Computed values

Compound; System; Functional; Remark; Thermochemical threshold Eth(0 K) [eV]
gas-phase dissociative ionization e⁻ + InMe(NCO) → In(NCO) + CH3⁺ + 2 e⁻; -; r2SCAN-D4//ωB97X-D3(BJ); not checked against measurements; 10.78
the gas-phase dissociative electron attachment e⁻ + Ir(acac)(chd) → Ir(chd)⁻ + acac; acac: acetylacetonato, chd: 1,3-cyclohexadiene; ωB97M-V//ωB97X-D3(BJ); not checked against measurements; 4.54
the gas-phase ion-pair formation e⁻ + AlCl2(NMe3) → AlCl(NMe3)⁺ + Cl⁻ + e⁻; -; PBE0-D3(BJ)//ωB97X-D3(BJ); not checked against measurements; 7.09
gas-phase dissociative ionization e⁻ + BH2(NMe3) → BH2 + NMe3⁺ + 2 e⁻; -; r2SCAN-D4//ωB97X-D3(BJ); not checked against measurements; 9.21
the gas-phase dissociative electron attachment e⁻ + TeHI → TeI⁻ + H; -; B2GP-PLYP-D3(BJ)//ωB97X-D3(BJ); not checked against measurements; 0.12
gas-phase dissociative electron attachment e⁻ + HfF(NMe2)3 → HfF(NMe2)2⁻ + NMe2; -; ωB97M-V//ωB97X-D3(BJ); not checked against measurements; 3.75
gas-phase DI channel e⁻ + SiH₃F → 2e⁻ + SiH₃⁺ + F; -; ωB97M-V//ωB97X-D3(BJ); not checked against measurements; 14.42
reaction HfCl₃(OSiH₃)(g) + e⁻ → HfCl₂(OSiH₃)(g) + Cl⁻(g); -; PBE0-D3(BJ)//ωB97X-D3(BJ); not checked against measurements; 1.71
gas-phase ion-pair formation e⁻ + SiH2MeCl → SiH2Cl⁺ + CH3⁻ + e⁻; -; CCSD(T)//ωB97X-D3(BJ); not checked against measurements; 11.67
gas-phase dissociative ionization e⁻ + SeHPh → SePh + H⁺ + 2 e⁻; -; CCSD(T)//ωB97X-D3(BJ); not checked against measurements; 16.67
gas-phase dissociative electron attachment e⁻ + WO(NMe2) → WO + NMe2⁻; -; r2SCAN-D4//ωB97X-D3(BJ); "not checked against measurements; a ground state's spin is unsure"; 3.47
reaction GaCl(NH₂)₂(g) + e⁻ → GaCl(NH₂)(g) + NH₂⁺(g) + 2e⁻; -; r2SCAN-D4//ωB97X-D3(BJ); not checked against measurements; 14.61
gas-phase dissociative ionization e⁻ + BMe3(NCMe) → BMe2(NCMe)⁺ + CH3 + 2 e⁻; NCMe: acetonitrile; PBE0-D3(BJ)//ωB97X-D3(BJ); not checked against measurements; 8.30
As⁻ production from gas-phase AsBr by electron attachment with Br atom loss; -; ωB97M-V//ωB97X-D3(BJ); not checked against measurements; 1.77
the gas-phase dissociative ionization e⁻ + HfF2Cl → HfFCl⁺ + F + 2 e⁻; -; ωB97M-V//ωB97X-D3(BJ); not checked against measurements; 14.33
reaction TiO(OH)₂(g) + e⁻ → TiO(OH)⁺(g) + OH(g) + 2e⁻; -; CCSD(T)//ωB97X-D3(BJ); "not checked against measurements; some of this molecule's thresholds have a large triples correction"; 12.45
gas-phase dissociative electron attachment e⁻ + Ti(NH2)2(NMe2)2 → Ti(NH2)2(NMe2) + NMe2⁻; -; r2SCAN-D4//ωB97X-D3(BJ); not checked against measurements; 2.80
SeH⁻ + CF₃⁺ ion-pair channel of gas-phase SeH(CF₃) under electron impact; -; CCSD(T)//ωB97X-D3(BJ); not checked against measurements; 9.62
gas-phase dissociative electron attachment e⁻ + SiBr(NMe2) → SiBr + NMe2⁻; -; PBE0-D3(BJ)//ωB97X-D3(BJ); not checked against measurements; 3.45
gas-phase dissociative ionization e⁻ + SnCl4(OMe2) → SnCl4⁺ + Me2O + 2 e⁻; -; r2SCAN-D4//ωB97X-D3(BJ); not checked against measurements; 11.38
the gas-phase dissociative electron attachment e⁻ + ZnEt(vinyl) → ZnEt + C2H3⁻; -; B2GP-PLYP-D3(BJ)//ωB97X-D3(BJ); not checked against measurements; 2.77
gas-phase electron-impact dissociative ionization AlH(SH) + e⁻ → H⁺ + Al(SH) + 2e⁻; -; B2GP-PLYP-D3(BJ)//ωB97X-D3(BJ); not checked against measurements; 15.32
gas-phase dissociative electron attachment e⁻ + SbMe2(NCO) → SbMe(NCO) + CH3⁻; -; CCSD(T)//ωB97X-D3(BJ); not checked against measurements; 2.47
the gas-phase dissociative ionization e⁻ + In(dmp) → In⁺ + dmp + 2 e⁻; dmp: 3-dimethylaminopropyl; PBE0-D3(BJ)//ωB97X-D3(BJ); not checked against measurements; 8.20